Computed values

gaseous Zr(NH2), name: amidozirconium; PBE0-D3(BJ)//ωB97X-D3(BJ) (remark: not checked against measurements; an electronic state is unsure; not a one-electron transition, so may not be a spectrum's first strong band); vertical photodetachment energy of the anion: 0.63 eV
second intermediate species formed when an aqueous OH⁻ ion breaks the silicon–germanium bond of the SiGe model compound SiF$_3$-GeH$_3$, 3 further explicit waters, etchant at 1 mol/L, associative path; at this point: adduct; ωB97M-V/SMD//B3LYP-D4; Wiberg bond index of the Si–Ge bond to the leaving group: 0.86; IAO charge on the central Si atom: 1.68 e; IAO charge on the leaving Ge: 0.09 e; Si-O Wiberg bond order (new bond): 0.69
GaF$_3$(01$\bar{1}$2) (5-fold-coordinated site), reaction Ga(hfac)3* → Ga vacancy + Ga(hfac)3(g) at a top Ga atom (originally bonded to 5 F), 2.01 nm² cell; RPBE//r²SCAN+rVV10 (remark: not checked against measurements; a state may be metastable; crowded by its periodic images); energy change on desorption of the etch product: -2.50 eV
amorphous Ga-Zn-O with Ga:Zn = 1:2, Ga atom (bonded to 4 O at 1.80 to 1.91 Å), defect-free, quenched sample 2; LAK on r²SCAN geometries (remark: such values missed their lab check; a learned potential made the glass); gallium-71 quadrupolar coupling C_Q: -19.0 MHz
zinc-blende Si$_{0.5}$Ge$_{0.5}$, vacancy on the Si sublattice, an ordered alloy, net spin 1 μB at charge +1 and 0 μB at charge 0; DFT (r2SCAN) (remark: the spin is unsure; from an extrapolated curve; such values missed their lab check); Franck–Condon relaxation energy in charge state +1 after a vertical transition from charge state 0: 0.14 eV; dimensionless Huang–Rhys coupling constant S for the defect relaxing in charge state +1 from its charge 0 geometry: 15
substrate-free Hf$_{0.5}$Zr$_{0.5}$O$_2$ film 8 cation layers thick, cut parallel to the ($\bar{1}$11) plane of the monoclinic P21/c crystal, Hf and Zr in alternate planes, bare; r²SCAN+rVV10 (remark: not checked against measurements); interlayer spacing between cation layers 7 and 8 (numbered from the surface with the higher vacuum level): 3.165 Å
c-[C(CHC)CCHCHCH]* + O* → c-[C(CHC)CCCHCH]* + OH* on Ru(0001); rev-vdW-DF2; length of the breaking C-H bond in the transition state: 1.47 Å; length of the forming H-O bond in the transition state: 1.21 Å; imaginary frequency of the transition state (magnitude, rigid slab): 1494 cm⁻¹; total net Bader charge of the adsorbed species in the TS geometry: -1.75 e; ΔE$_{ZPE}$‡ for the forward reaction: -0.11 eV
YPdIn in No. 189, r2SCAN structure; r²SCAN with spin–orbit coupling; average Fermi velocity: 4.62 ×10⁵ m/s